## zinc-blende ZnS [F-43m], O migration by the interstitial mechanism, path: the lowest for long-range travel, charge 0
HSE06 results
remark: not checked against measurements
migration barrier: 1.69 eV
migration volume (positive if pressure raises the barrier): -0.2 Å³
slope of the migration barrier with tensile biaxial strain in the (001) plane (minimum over orientations): -21 meV/%
slope of the migration barrier with tensile biaxial strain in the (001) plane (maximum over orientations): 44 meV/%
slope of the migration barrier with tensile strain under uniaxial stress along [110] (minimum over orientations): -10 meV/%
slope of the migration barrier with tensile strain under uniaxial stress along [110] (maximum over orientations): 27 meV/%

## W self-diffusion along the Σ5 (310)[001] symmetric tilt grain boundary in bcc W
RPBE results
remark: the same calculation in r2SCAN missed its lab check
formation energy of the W vacancy: 2.24 eV
formation energy of the W self-interstitial: 2.97 eV

## amorphous mixed oxide of indium, gallium and zinc in the atomic proportions 4:1:1, 12 Ga atoms, defect-free, melt-quenched sample 3
LAK on r2SCAN geometries results
remark: such values missed their lab check; a learned potential made the glass
mean size of the quadrupole coupling C_Q of ⁷¹Ga (over all): 13.6 MHz
mean size of the quadrupole coupling C_Q of ⁷¹Ga (over the 7 bonded to 4 O): 15.8 MHz
mean size of the quadrupole coupling C_Q of ⁷¹Ga (over the 4 bonded to 5 O): 11.3 MHz

## aqueous conversion of [Pb(NH3)(OH)(H2O)2]⁺ (seesaw, singlet) to [Pb(NH3)(OH)(H2O)]⁺ (trigonal pyramidal, singlet), atom balance closed with H2O(liq)
ωB97M-V/SMD//B3LYP-D4 with 12 explicit outer waters and a learned potential's vibrations results
remark: not checked against measurements; unsure by about 10 kJ/mol
standard Gibbs energy change at 25 °C: 11.0 kJ/mol